Simulation summary

Formula; Symmetry; Method; Electronic density of states near the Fermi level (within about 0.2 eV) [states/eV per atom]
hexagonal Ta3C2; P6_3/mmc; SCAN; 0.548
Sn7C; P-43m; r²SCAN; 0.258